First-principles data

Ga₂BaH₂ (P3̄m1) by LAK → density of electronic states g(E) within roughly 0.2 eV on either side of the Fermi level 0.038 states/eV per atom
Be₂Ge (Fm3̄m) by PBE+D3(BJ) → density of electronic states g(E) within roughly 0.2 eV on either side of the Fermi level 0.077 states/eV per atom
VTiF₆Cl₂ (Fm3̄m) by PBE (remark: doubtful) → density of electronic states g(E) within roughly 0.2 eV on either side of the Fermi level 1.216 states/eV per atom, spin polarisation near the Fermi level 99.72 %
ZnGeSi₂N₄ (I4̄), at 6 GPa by PBEsol → density of electronic states g(E) within roughly 0.2 eV on either side of the Fermi level 0.097 states/eV per atom
α-Sn (Fd3̄m), +1.5% uniaxial strain along [111] by PBEsol → density of electronic states g(E) within roughly 0.2 eV on either side of the Fermi level 0.071 states/eV per atom, strain energy Es 1.202 meV/atom, stress along the uniaxial loading direction (positive for tension) 0.905 GPa
MoNbS4 (P-6m2) by r²SCAN+D3(BJ) → density of electronic states g(E) within roughly 0.2 eV on either side of the Fermi level 0.448 states/eV per atom, Voigt–Reuss–Hill shear modulus 33.28 GPa, polycrystalline Young's modulus (Hill) 83.76 GPa, c11 206.8 GPa, c12 66.21 GPa, c13 8.95 GPa
simple cubic Sb, at 2 GPa by PBE+D3(BJ) (remark: doubtful) → density of electronic states g(E) within roughly 0.2 eV on either side of the Fermi level 0.460 states/eV per atom
CuCo (P6̄m2) by PBEsol → density of electronic states g(E) within roughly 0.2 eV on either side of the Fermi level 1.051 states/eV per atom, mean carrier speed at the Fermi energy 3.040 10⁵ m/s, spin polarisation near the Fermi level -66.77 %, highest spin magnetic moment among all atomic sites 1.534 Bohr magnetons